Computed values

cyclo[C(CHCH)CHCHCHCHCH](ads) on Mo(321) by RPBE//rev-vdW-DF2 (remark: the same calculation in rev-vdW-DF2 missed its lab check) => formation energy with CH₄(g) and H₂(g) as reference states 8.43 eV
CH₃CHCH on Co/Si-terminated CoSi(100) by r2SCAN+rVV10//rev-vdW-DF2 (remark: the same calculation in rev-vdW-DF2 missed its lab check; the slab's lower magnetic state isn't used) => formation energy with CH₄(g) and H₂(g) as reference states 2.04 eV
fluorine interstitial (F_i) in low-density amorphous InGaZnO₄, density 5.53 g/cc, fluoride site at q = -1, bond lengths F–In 2.20 and 2.20 Å, F–Zn 2.30 Å, EF at the CBM, relative to ½F₂ by HSE06 (relaxed in HSE06) (remark: a learned potential made the glass; not checked against measurements; one site in one model) => formation energy of the defect in the -1 charge state -3.23 eV
CH2C(C)CH adsorbed on Ru(0001) precovered with 3.9 O per nm², 1.02 nm² cell by r2SCAN+rVV10//rev-vdW-DF2 (remark: the same calculation in rev-vdW-DF2 missed its lab check on clean surfaces) => formation energy with CH₄(g) and H₂(g) as reference states 5.17 eV, change in adsorption energy relative to the clean surface (positive = weaker binding) 0.86 eV
CH₃N(C)CHCH₂N(CH₂)CH₂ on Al/Co-terminated CoAl(110) by r2SCAN+rVV10//rev-vdW-DF2 (remark: the same calculation in rev-vdW-DF2 missed its lab check; the slab's lower magnetic state isn't used) => formation energy E_f with respect to gaseous CH₄, NH₃ and H₂ 6.87 eV
interstitial H near the interface of Hf₀.₅Zr₀.₅O₂/SiO₂ on Si(001), 1.4 Å into the amorphous Hf0.5Zr0.5O2 from interface 3, the second interface of SiO2 with Hf0.5Zr0.5O2, bonded to 1 O at charge +1, bonded to 2 Hf + 1 Zr at charge -1, Fermi level at the VBM of Si, against H2 molecules by DFT-r2SCAN (remark: one site in one model; includes a wider rearrangement of the stack; its depth differs with its charge; not checked against measurements) => formation energy, charge state -1 0.53 eV
CH₃CCHC on Ni/Si-terminated NiSi(111) by r2SCAN+rVV10//rev-vdW-DF2 (remark: the same calculation in rev-vdW-DF2 missed its lab check) => formation energy with CH₄(g) and H₂(g) as reference states 4.11 eV
AlHF on Al-terminated RuAl(100) by RPBE//rev-vdW-DF2 (remark: the same calculation in rev-vdW-DF2 missed its lab check) => E_f relative to Al(s) and HF(g) -1.70 eV
a vacancy of Pd in amorphous Pd80Si20, mean over sites by DFT-r2SCAN (remark: not checked against measurements; a learned potential made the glass; sites were chosen for an easy hop of the host's atom) => vacancy formation energy with μ_Pd = E_bulk(Pd) 1.36 eV
OH adsorbed on Rh(211) precovered with 7.5 O per nm², 1.07 nm² cell by RPBE//rev-vdW-DF2 (remark: the same calculation in rev-vdW-DF2 missed its lab check on clean surfaces) => formation energy with H₂O(g) and H₂(g) as reference states 0.36 eV, change in adsorption energy relative to the clean surface (positive = weaker binding) 0.56 eV
an O vacancy in amorphous Ga-Zn oxide (Ga:Zn = 1:2), mean over sites, Fermi level at the conduction band minimum, against ½O2 by HSE06 (relaxed in HSE06) (remark: a learned potential made the glass; not checked against measurements) => formation energy of the defect in the +2 charge state 4.23 eV, formation energy of the defect in the 0 charge state 3.66 eV
CH₂CHCH₂ on Ir(111) by r2SCAN+rVV10//rev-vdW-DF2 (remark: the same calculation in rev-vdW-DF2 missed its lab check) => formation energy with CH₄(g) and H₂(g) as reference states 1.66 eV
CH₃N(C)CH₂CH₂NCH on Al/Ni-terminated NiAl(110) by r2SCAN+rVV10//rev-vdW-DF2 (remark: the same calculation in rev-vdW-DF2 missed its lab check) => formation energy E_f with respect to gaseous CH₄, NH₃ and H₂ 6.75 eV
an interstitial O2 molecule in amorphous In-Ga-Zn oxide (In:Ga:Zn = 2:3:1), mean over sites beside voids, Fermi level at the conduction band minimum, against O2 gas by DFT-HSE06 (remark: a learned potential made the glass; not checked against measurements, and a related check on crystals missed; without dispersion) => formation energy of the defect in the 0 charge state 1.04 eV, formation energy of the defect in the -1 charge state 0.47 eV, formation energy of the defect in the -2 charge state -0.25 eV
fluorine substituting for oxygen in amorphous In₂O₃, n-type limit (EF at the CBM), ½F₂ and ½O₂ reservoirs, O site with pre-defect bonds to In of 2.10, 2.18, 2.21 and 2.22 Å by DFT-r2SCAN (remark: a learned potential made the glass; not checked against measurements; one site in one model; in a larger cell the conduction band may take its electrons; includes a lasting rearrangement of the glass) => formation energy of the defect in the -1 charge state 0.62 eV
CCCCC adsorbed on Si-terminated CoSi2(111) by r2SCAN+rVV10//rev-vdW-DF2 (remark: the same calculation in rev-vdW-DF2 missed its lab check; the surface itself rearranges) => formation energy with CH₄(g) and H₂(g) as reference states 10.73 eV